Simulation summary

TiZn2Sb (I-4m2), on the lattice of ZrZn2Sb by PBEsol+SOC => electronic density of states near the Fermi level (within about 0.2 eV) 0.535 states/eV per atom, average electron speed at the Fermi level 3.684 10⁵ m/s
GaCoMn<sub>2</sub> (F-43m, No. 216) by MS-PBEl => electronic density of states near the Fermi level (within about 0.2 eV) 0.256 states/eV per atom, average electron speed at the Fermi level 6.546 10⁵ m/s, spin polarization near E<sub>F</sub> 86.45 %, highest spin moment of any atom 3.578 μB
D1a Ni<sub>4</sub>W by AM05 => electronic density of states near the Fermi level (within about 0.2 eV) 0.917 states/eV per atom
RhTi<sub>3</sub> (Fm-3m, No. 225) by HSEsol (remark: not the ground state) => electronic density of states near the Fermi level (within about 0.2 eV) 0.351 states/eV per atom, spin polarization near E<sub>F</sub> -56.19 %, G<sub>H</sub> 78.65 GPa, Young's modulus (Voigt–Reuss–Hill average) 203.5 GPa, elastic constant C<sub>11</sub> 298.8 GPa, elastic constant C<sub>12</sub> 97.47 GPa
AlAg<sub>8</sub> (I4/mmm, No. 139), under biaxial strain of -1.5% in the (110) plane by DFT-HSE06 => electronic density of states near the Fermi level (within about 0.2 eV) 0.235 states/eV per atom, strain energy per atom 2.468 meV/atom, average in-plane stress (tensile positive) -1.501 GPa
2H-vanadium(IV) sulfide (P6<sub>3</sub>/mmc, No. 194) by r²SCAN+D3(BJ)+SOC => electronic density of states near the Fermi level (within about 0.2 eV) 0.165 states/eV per atom, highest spin moment of any atom 0.997 μB, magnitude of the largest atomic orbital magnetic moment 0.007 μB
Cd<sub>4</sub>PdSr (P-6m2, No. 187) by vdW-DF-cx => electronic density of states near the Fermi level (within about 0.2 eV) 0.515 states/eV per atom
Pt<sub>2</sub>Ir (I4/mmm, No. 139) by r²SCAN+SOC => electronic density of states near the Fermi level (within about 0.2 eV) 1.574 states/eV per atom
RuGe (P6/mmm, No. 191) by DFT-PBEsol => electronic density of states near the Fermi level (within about 0.2 eV) 1.202 states/eV per atom
AlAg<sub>2</sub>La<sub>3</sub> (P-3m1, No. 164) by DFT-PBEsol => electronic density of states near the Fermi level (within about 0.2 eV) 1.016 states/eV per atom, G<sub>H</sub> 12.52 GPa, Young's modulus (Voigt–Reuss–Hill average) 34.92 GPa, elastic constant C<sub>11</sub> 78.53 GPa, elastic constant C<sub>12</sub> 51.37 GPa, elastic constant C<sub>13</sub> 35.41 GPa
Cd<sub>4</sub>Au (I4/mmm, No. 139) by optB88-vdW => electronic density of states near the Fermi level (within about 0.2 eV) 0.316 states/eV per atom
Au<sub>6</sub>ZrSc (P4/mmm, No. 123), cell parameters taken from ScZrRh<sub>6</sub> by HSE12 => electronic density of states near the Fermi level (within about 0.2 eV) 0.542 states/eV per atom
TiAg2Au (I4/mmm) by DFT-r2SCAN (remark: doubtful: it relaxed to a cell whose proportions differ from the given one's by over 8%) => electronic density of states near the Fermi level (within about 0.2 eV) 0.709 states/eV per atom, average electron speed at the Fermi level 3.469 10⁵ m/s, spin polarization near E<sub>F</sub> 52.56 %, G<sub>H</sub> 37.05 GPa, Young's modulus (Voigt–Reuss–Hill average) 100.3 GPa, elastic constant C<sub>11</sub> 160.7 GPa
InCoFeTi (F-43m, No. 216) by WC => electronic density of states near the Fermi level (within about 0.2 eV) 0.330 states/eV per atom, average electron speed at the Fermi level 2.085 10⁵ m/s
VAlGe (P4/nmm, No. 129) by DFT (LDA) => electronic density of states near the Fermi level (within about 0.2 eV) 0.723 states/eV per atom
Pt<sub>2</sub>Zr<sub>2</sub>Ca (I4/mmm, No. 139) by DFT-r2SCAN => electronic density of states near the Fermi level (within about 0.2 eV) 0.464 states/eV per atom
Mo<sub>2</sub>V (P-3m1, No. 164) by AM05 => electronic density of states near the Fermi level (within about 0.2 eV) 0.571 states/eV per atom, average electron speed at the Fermi level 6.199 10⁵ m/s
CsSn4Bi3 (P4/mmm) by DFT-PBEsol => electronic density of states near the Fermi level (within about 0.2 eV) 0.443 states/eV per atom, elastic constant C<sub>11</sub> 60.74 GPa, elastic constant C<sub>12</sub> 16.54 GPa, elastic constant C<sub>13</sub> 29.67 GPa, elastic constant C<sub>33</sub> 28.03 GPa, elastic constant C<sub>44</sub> 0.64 GPa
Pd<sub>7</sub>Ti (Fm-3m, No. 225) by SCAN+rVV10 => electronic density of states near the Fermi level (within about 0.2 eV) 1.047 states/eV per atom
aluminium monoselenide (Fm-3m, No. 225), cell parameters taken from InSe by DFT-HSE06 => electronic density of states near the Fermi level (within about 0.2 eV) 0.494 states/eV per atom, average electron speed at the Fermi level 7.949 10⁵ m/s
Ti<sub>4</sub>CN<sub>2</sub> (I4/mmm, No. 139), cell parameters taken from Hf<sub>4</sub>CN<sub>2</sub> by optB86b-vdW => electronic density of states near the Fermi level (within about 0.2 eV) 0.768 states/eV per atom
Bi<sub>3</sub>AlIn<sub>2</sub> (Cm, No. 8), cell parameters taken from In<sub>2</sub>AlSb<sub>3</sub> by DFT-HSE06 => electronic density of states near the Fermi level (within about 0.2 eV) 0.328 states/eV per atom
AuNiTi<sub>2</sub> (P4mm, No. 99) by v2-sregTM => electronic density of states near the Fermi level (within about 0.2 eV) 0.738 states/eV per atom, average electron speed at the Fermi level 2.903 10⁵ m/s
WTi<sub>2</sub>Ge<sub>2</sub>Si<sub>4</sub> (C222, No. 21) by r²SCAN+SOC => electronic density of states near the Fermi level (within about 0.2 eV) 0.270 states/eV per atom